Calculated properties

DFT-r2SCAN gives Mo_Al at the Σ3 (112)[1-10] STGB in CsCl-type NiAl (on an Al site at a distance of 1.3 Å from the grain boundary plane, 1 solute atom per 0.80 nm² of boundary) (remark: not checked against measurements) a segregation energy from a substitutional site in bulk NiAl (negative if bound) of -0.27 eV.